First-principles data

Ta2PtPd in Amm2, lattice parameters set to Zr2PtPd values by BEEF-vdW => density of states within about 0.2 eV of the Fermi level 1.256 states/eV per atom, mean Fermi velocity 2.238 10⁵ m/s
Ti2VMoN4 in P-6m2 by optB88-vdW => density of states within about 0.2 eV of the Fermi level 0.601 states/eV per atom